Q: What does SevenNet-l3i5 (machine-learned potential) give for Al₄SnFe₇ (P-3m1, no. 164)?
A: The bulk modulus is 156 GPa.

Q: What does rev-vdW-DF2 give for SnTiSSe₃ (Cm, no. 8) (under biaxial strain of -1% in the (100) plane)?
A: The density of states within about 0.2 eV of the Fermi level is 0.262 states/eV per atom, the energy relative to the unstrained cell is 1.609 meV/atom and the mean in-plane stress, positive in tension is -1.090 GPa.